Calculated properties

According to RPBE, a Si atom occupying a Ru lattice site (Si_Ru) in cubic RuAl (Pm-3m) (remark: not checked against measurements) has a formation energy relative to the most stable Si site in the extreme Ru-rich limit, where a native defect has zero formation energy of 3.00 eV, a formation energy relative to the most stable Si site in the extreme Al-rich limit, where a native defect has zero formation energy of 0.92 eV and a ΔEf relative to the most stable Si site (midpoint chemical potentials) of 1.96 eV.
According to HSE06 on r2SCAN+rVV10 geometries, h-BN-like Al0.67Sc0.33N with 2.08% Gd substitution on the cation sublattice, layers constrained to be planar (zero stress, one Al31Sc16GdN48 special quasirandom structure (SQS)) (remark: this method missed its lab check; 4f levels left out) has a theoretical VBM–CBM gap (counting any defect levels) of 2.54 eV.
According to r2SCAN+rVV10, polar orthorhombic Hf0.5Zr0.5O2 (space group 29) with cation-site Y at 12.5% and compensating O vacancies on 3.12% of the O sublattice ((001) thin film under 0% biaxial strain, one quasirandom Hf14Zr14Y4O62 supercell) has an O effective coordination number of 3.4 and a mean bond distance of O to its bonded neighbours of 2.144 Å.
At the RPBE at r2SCAN's lattice level, Sb on Si's site next to interstitial H in diamond cubic Si (Fd-3m) (charge 0, C3v symmetry, local vibrational mode: the 2nd highest of 2, a bend or wag of H across its bond to Si, 2-fold degenerate) shows a harmonic frequency calculated in the 64-atom host supercell with one k-point of 780 cm^-1.
At the transition-state theory on ωB97M-V//r2SCAN+rVV10 level, Mo(CO)6 adsorbed on a-SiO2 (F coverage: 4.1 nm⁻²) (lateral cell area 1.45 nm², under 10 Pa of gas) (remark: not checked against measurements; one patch of a glass that a learned potential made; the slab has a lower form) shows a log10 of the fractional coverage of physisorbed or chemisorbed intact molecules in equilibrium with the gas at 250 °C, not counting reactions of -7.6.
At the ωB97M-V//ωB97X-D3(BJ) level, gaseous Cr(CO)5 (name: pentacarbonylchromium) (remark: not checked against measurements) shows an adiabatic EA of 1.89 eV and an anion vertical detachment energy of 2.21 eV.
At the ωB97M-V/SMD//B3LYP-D4 level, TS3 (Al(OH)2(H2O)-SbH2 + HCl, Al–Sb cleavage path, AlSb cluster model, aq.) (3 further explicit waters, etchant at 1 mol/L, its parts already together, a path on which the metal first binds the new group; at this point: H transfer) shows an IAO-derived charge of the aluminum center of 1.43 e and an IAO atomic charge on the departing Sb atom of -0.25 e.
According to CCSD(T)//ωB97X-D3(BJ), the gas-phase dissociation CHCl=CHCl → CHClCH + Cl (parent molecule: (Z)-1,2-dichloroethylene) (remark: not checked against measurements) has a bond cleavage energy at 0 K of 3.98 eV.
According to r2SCAN+rVV10, the ligand transfer F* + SiCl4 → Cl* + SiFCl3, which hands Cl to a top Hf atom (originally bonded to 6 F) on amorphous HfF4 (1.39 nm^2 surface supercell) (remark: one site of one small amorphous model) has a Cl-Hf separation at the saddle point (bond formed in the reaction) of 2.53 Å, a Si-F separation at the saddle point (bond formed in the reaction) of 1.85 Å, an interatomic Si-Cl distance in the activated complex (bond cleaved by the reaction) of 2.37 Å, an interatomic F-Hf distance in the activated complex (bond cleaved by the reaction) of 2.09 Å and a lower-bound estimate of the imaginary harmonic frequency at the transition state of 49 cm^-1.
At the PBEsol at r2SCAN's lattice level, a Si–Si defect pair (Si_Hf–Si_Hf) in ferroelectric orthorhombic HfO2 (q = 0, point group C1) shows a mean distance from Si to 2 O neighbours (for the defect's Si with the shorter distance to its nearest O, 96-site cell) of 1.720 Å and a mean distance from Si to 3 O neighbours (for the defect's Si with the longer distance to its nearest O, 96-site cell) of 1.761 Å.
At the ωB97X-D3(BJ) level, the gas-phase oxidative addition of CH4 to Rh(acac) giving RhH(acac)(CH3) (acac: acetylacetonate) shows a d(C–H) of the reacting bond in the second reactant of 1.10 Å, a second-reactant Mayer bond order for the C–H bond that undergoes reaction of 1.00 and a carbon partial charge in reactant 2 (Hirshfeld scheme) of -0.17 e.
According to r2SCAN+rVV10//rev-vdW-DF2, PF_ads → F_ads + P_ads on CoSi(100), Co/Si-terminated (remark: not checked against measurements; the slab's lower magnetic state isn't used) has a ΔE of reaction with adsorbates at infinite separation of -1.24 eV.
At the RPBE//rev-vdW-DF2 level, CH2CCHCCH* dissociation into CH2CCH* and CHC* on Mo(111) (remark: not checked against measurements) shows a ΔE of reaction with adsorbates at infinite separation of -0.86 eV.
At the scalar-relativistic r2SCAN level, an isolated system of one neutral carbon atom and one neutral bromine atom (head-on impact, CM-frame energies, lowest electronic state obtained) (remark: not checked against measurements) shows a minimum interatomic separation R_min in a collision at 1000 eV of 0.3807 Å and a minimum interatomic separation R_min in a collision at 3000 eV of 0.2336 Å.
According to r2SCAN+rVV10, Co on V(100) in pseudomorphic registry (remark: this method missed its lab check on wetting; the slab's magnetism may be an artefact; the reference is hcp Co, though this method puts fcc lower) has a per-atom energy of deposited monolayer 1 relative to the unstrained bulk metal (negative if the film wets the substrate) of -0.19 eV, a ΔE per atom for adding monolayer 2 from unstrained bulk metal of 0.03 eV, a ΔE per atom for adding monolayer 3 from unstrained bulk metal of -0.03 eV and a change in surface energy on adding the first monolayer, relative to the bulk metal of -0.34 J/m².
According to RPBE//rev-vdW-DF2, the reaction Al(N(CH3)2)(EtCp)* → Al(N(CH3)2)* + (EtCp)* on Al/Ir-terminated IrAl(110) (remark: this method puts whole depositions too far uphill) has a ΔE of reaction with adsorbates at infinite separation of -0.31 eV.
At the harmonic transition-state theory on RPBE//rev-vdW-DF2 level, CH3CH(CH3)NCHCHNC(CH3)CH3(ads) → CH3CH(CH3)NCHCHNC(CH2)CH3(ads) + H(ads) on NiAl(110) with mixed Al/Ni termination shows a log10 of the forward rate coefficient in s⁻¹ at 200 °C of 3.1, a log10 of the forward rate coefficient in s⁻¹ at 300 °C of 4.8, a log10 of the forward rate coefficient in s⁻¹ at 400 °C of 6.0 and a log10 of the site-normalized backward rate constant in s⁻¹ at unit coverages, 300 °C of 9.7.
According to PBEsol on r2SCAN geometries, substitutional Re on the Ti site in amorphous Ti42C17N41 (unweighted average over sites) (remark: not checked against measurements; a learned potential made the glass; sites were chosen for an easy hop of the host's atom) has a binding energy with an adjacent titanium vacancy, positive when binding is favorable of 0.17 eV, a ΔE‡ for the hop into a neighboring Ti vacancy of 2.12 eV and an excess activation energy of vacancy-mediated hopping over Ti's own (hop barrier difference less vacancy binding) of 0.57 eV.
According to r2SCAN with semicore states, an In atom (bonded to 6 O at 2.12 to 2.39 Å) in amorphous In-Zn oxide (In:Zn = 2:1) (defect-free, quenched sample 1) (remark: such values missed their lab check, which had only other elements; a learned potential made the glass) has a ¹¹⁵In nuclear quadrupole coupling constant (C_Q) of -171 MHz.
According to r2SCAN meta-GGA, interstitial Ni (Ni_i) diffusion in cubic Ta (Im-3m) (remark: this method missed its lab check) has a maximum saddle-point energy along the path, referenced to the guest atom on a substitutional site of 2.38 eV.
At the transition-state theory on rev-vdW-DF2//r2SCAN+rVV10 level, the reaction SiH4(g) + Cl* → SiH3* + HCl(g) (exchange with a surface group; the two bonds swap partners) at a surface Ge atom on Cl-covered Ge(111) (1.25 nm² cell) (remark: not checked against measurements) shows a common logarithm of the barrier-crossing frequency per free site, in s⁻¹, from the gas at 1 Torr and 300 °C of -16.5, a common logarithm of the barrier-crossing frequency per free site, in s⁻¹, from the gas at 1 Torr and 400 °C of -13.6 and a common logarithm of the barrier-crossing frequency per free site, in s⁻¹, from the gas at 1 Torr and 500 °C of -11.4.
At the r2SCAN meta-GGA level, an O atom (bonded to 4 Zn; 3.05 Å from the defect) at an O vacancy (charge 0; the missing O was bonded to 4 Zn; nearest metals Zn at 1.5 Å, Zn at 1.5 Å, Zn at 1.8 Å, Ga at 2.9 Å and Zn at 3.0 Å) in amorphous gallium-zinc oxide (1:2 Ga:Zn) (remark: such values missed their lab check; a learned potential made the glass) shows a ¹⁷O quadrupolar coupling constant C_Q of -2.86 MHz and an electric field gradient asymmetry parameter of 0.28.
At the r2SCAN+rVV10 level, a GaSe-type AlS monolayer on a polar α-In2Se3 monolayer (2×2 on √3×√3 cells, rotated by 30°, the polar layer strained to fit, the polar layer's dipole away from GaSe-type AlS, which lies on its sixfold side) (remark: not checked against measurements) shows a valence band maximum relative to the vacuum above (at 0.62 of the way from M to K in the supercell's folded zone) of -6.308 eV, a projected weight of the highest-energy valence band state on layer 1 from the bottom of 12 %, a projected weight of the highest-energy valence band state on layer 2 from the bottom of 88 %, a conduction band edge position at the folded-zone centre, referred to the vacuum above the upper surface of -5.543 eV, a contribution of layer 1 from the bottom to the conduction band minimum of 97 % and a contribution of layer 2 from the bottom to the conduction band minimum of 3 %.
At the r2SCAN+rVV10 level, t-HfO2 (space group P42/nmc) with 6.25% Sc on cation sites, 1.56% compensating V_O and 1.56% uncompensated V_O, each per O site (zero stress, one Hf30Sc2O62 special quasirandom structure (SQS)) (remark: not checked against measurements; the tetragonal cell is distorted, and is tetragonal only on average) shows a theoretical VBM–CBM gap (counting any defect levels) of 1.53 eV.